Computed values

When ScAg2In [Fm-3m] (r2SCAN structure) is calculated with r2SCAN with spin–orbit coupling + Boltzmann transport with a constant mean free path (remark: not checked against measurements), the three-axis average of the transverse orbital MR at a field-mean free path product of 100 T nm is 1.2 %, the three-axis average of the transverse orbital MR at a field-mean free path product of 1000 T nm is 48 %, the longitudinal orbital MR ratio [ρ(B) − ρ(0)]/ρ(0) at Bℓ = 100 T nm, three-axis mean is 0.66 % and the longitudinal orbital MR ratio [ρ(B) − ρ(0)]/ρ(0) at Bℓ = 1000 T nm, three-axis mean is 13 %. We ran r2SCAN + Boltzmann transport with a constant mean free path on B2 RhGa (r2SCAN lattice parameters and atomic positions) (remark: not checked against measurements) and found that its three-axis average of the transverse orbital MR at a field-mean free path product of 100 T nm is 0.48 %, its three-axis average of the transverse orbital MR at a field-mean free path product of 1000 T nm is 22 %, its longitudinal orbital MR ratio [ρ(B) − ρ(0)]/ρ(0) at Bℓ = 100 T nm, three-axis mean is 0.050 % and its longitudinal orbital MR ratio [ρ(B) − ρ(0)]/ρ(0) at Bℓ = 1000 T nm, three-axis mean is 1.2 %.